[r²SCAN] zinc-blende InAs in F-43m, Sc substitutional on In (ScIn), neutral (remark: the host's gap nearly or wholly closes in this functional): stretching force constant between Sc and As (the 4 nearest As) = 5.4 eV/Å²